{"formula": "ordered LiCuSe0.5Te0.5", "sg": "P4mm, No. 99", "case": "As_Te center, substituted fraction x = 1/4", "xc": "WC", "remark": "doubtful: it includes the strain energy of another functional's geometry", "substitution energy E_sub [eV]": 0.26}
{"formula": "1T-CrTe2", "case": "Se_Te center, substituted fraction x = 1/18", "xc": "PET-OMat-S (machine-learned potential)", "remark": "doubtful: it includes the strain energy of another functional's geometry", "substitution energy E_sub [eV]": -0.34}
{"formula": "ordered W0.25Mo0.75S2", "sg": "P-6m2, No. 187", "case": "As_S center (site 4 of 4), substituted fraction x = 1/24", "xc": "DFT-r2SCAN", "remark": "doubtful: it includes the strain energy of another functional's geometry", "substitution energy E_sub [eV]": 2.17}
{"formula": "4H-SiC", "sg": "P63mc", "case": "Al substituting for Si (site 2 of 2), 1 in 16", "xc": "DFT-r2SCAN", "substitution energy E_sub [eV]": 1.71}
{"formula": "shandite-type Ni3In2S2", "case": "Cd_In center (6-fold site), substituted fraction x = 1/8", "xc": "MACE-MPA-0 (machine-learned potential)", "substitution energy E_sub [eV]": 0.16}
{"formula": "ThIr", "sg": "Cmcm, No. 63", "case": "Ga_Ir center, substituted fraction x = 1/12", "xc": "PET-OMat-S (machine-learned potential)", "substitution energy E_sub [eV]": 1.04}
{"formula": "ordered Sb2S1.5Te1.5", "sg": "P1, No. 1", "case": "Pb_Sb center (site 2 of 4), substituted fraction x = 1/12", "xc": "DFT-r2SCAN", "remark": "doubtful: it includes the strain energy of another functional's geometry", "substitution energy E_sub [eV]": -0.82}
{"formula": "EuB6", "sg": "Pm-3m", "case": "Na substituting for Eu, 1 in 4", "xc": "MACE-MPA-0 (machine-learned potential)", "substitution energy E_sub [eV]": 2.49}
{"formula": "tetragonal ZrO2", "case": "Sb_Zr center, substituted fraction x = 1/8", "xc": "DFT (LDA)", "remark": "doubtful: it includes the strain energy of another functional's geometry", "substitution energy E_sub [eV]": 8.17}
{"formula": "Cd5ZnS5Se", "sg": "P2, No. 3", "case": "As_S center (site 2 of 3), substituted fraction x = 1/10", "xc": "DFT-PBEsol", "substitution energy E_sub [eV]": 2.09}
{"formula": "Ti2HfCN2", "sg": "P-3m1, No. 164", "case": "Bi_Ti center, substituted fraction x = 1/8", "xc": "rSCAN", "remark": "doubtful: it includes the strain energy of another functional's geometry", "substitution energy E_sub [eV]": 8.46}
{"formula": "Cu3SSe2", "sg": "Cmcm, No. 63", "case": "Cl_Se center, substituted fraction x = 1/12", "xc": "DFT-PBE", "substitution energy E_sub [eV]": 0.19}
{"formula": "K2NbSbO6", "sg": "Fm-3m", "case": "Hf substituting for Nb, 1 in 4", "xc": "DFT-PBEsol", "remark": "doubtful: it includes the strain energy of another functional's geometry", "substitution energy E_sub [eV]": 0.02}
{"formula": "CaNi4PbSi2", "sg": "P-6m2, No. 187", "case": "Fe_Ni center (7-fold site), substituted fraction x = 1/16", "xc": "PET-OMat-S (machine-learned potential)", "substitution energy E_sub [eV]": 0.91}
{"formula": "In2ScGaO6", "sg": "R3, No. 146", "case": "Sn_In center (site 2 of 2), substituted fraction x = 1/8", "xc": "SevenNet-l3i5+D3(BJ) (machine-learned potential)", "substitution energy E_sub [eV]": 0.52}
{"formula": "Li4GeO4", "sg": "Cmcm, No. 63", "case": "Sb_Ge center, substituted fraction x = 1/4", "xc": "DFT-PBEsol", "remark": "doubtful", "substitution energy E_sub [eV]": 2.75}
{"formula": "Cs2PtC2", "sg": "P-3m1, No. 164", "case": "Au_Pt center, substituted fraction x = 1/6", "xc": "PET-OMat-S (machine-learned potential)", "substitution energy E_sub [eV]": 0.83}
{"formula": "SnCSi6", "sg": "R3m, No. 160", "case": "Bi_Sn center, substituted fraction x = 1/4", "xc": "DFT-PBEsol", "substitution energy E_sub [eV]": 0.85}
{"formula": "HfSnSe4", "sg": "P-3m1", "case": "Cl substituting for Se (next to 3 Hf), 1 in 16", "xc": "MACE-MPA-0+D3(BJ) (machine-learned potential)", "substitution energy E_sub [eV]": -0.74}
{"formula": "ordered Si0.5Ge0.5", "sg": "P21/m, No. 11", "case": "S_Ge center (next to 3 Ge and 1 Si), +2% (001) biaxial strain ({110} of the parent cubic lattice), 1 out of 16 replaced", "xc": "DFT-PBEsol", "substitution energy E_sub [eV]": 1.07}
{"formula": "YCuAsP", "sg": "P4/nmm, No. 129", "case": "Hf_Y center, substituted fraction x = 1/8", "xc": "DFT-PBEsol", "substitution energy E_sub [eV]": 0.98}
{"formula": "alpha-Si3N4", "sg": "P31c", "case": "Bi substituting for Si (site 1 of 2), 1 in 12", "xc": "r²SCAN+D3(BJ)", "remark": "doubtful: it includes the strain energy of another functional's geometry", "substitution energy E_sub [eV]": 8.43}
{"formula": "ordered Si0.5Sn0.5", "sg": "P3m1, No. 156", "case": "Bi_Sn center (site 1 of 3), substituted fraction x = 1/12", "xc": "SevenNet-0 (machine-learned potential)", "substitution energy E_sub [eV]": 0.74}
{"formula": "SbVSe4", "sg": "P-6m2, No. 187", "case": "W_V center, substituted fraction x = 1/4", "xc": "DFT (LDA)", "remark": "doubtful: it includes the strain energy of another functional's geometry", "substitution energy E_sub [eV]": 0.50}